DFT results

CH3CH(CH3)CH2CH(CH3)CH3 adsorbed on Ru(0001) / rev-vdW-DF2 / largest C-C bond length inside the adsorbate: 1.54 angstrom / C–H bond length in the adsorbate: 1.14 angstrom
AlH(hfac)* on Ir(111), hfac: hexafluoroacetylacetonate / rev-vdW-DF2 (remark: a bond is so stretched that an adsorbate may be little more than its pieces; some starts fell apart, so it may be short-lived) / largest C-C bond length inside the adsorbate: 1.54 angstrom / longest C-F bond length in the adsorbate: 1.37 angstrom